Simulation summary

r²SCAN predicts that diffusion of the Rh vacancy along the Σ5 (310)[001] symmetric tilt grain boundary in CsCl-type RhAl (remark: not checked against measurements) has a segregation energy relative to the same defect in bulk RhAl (negative = favourable) of -0.15 eV.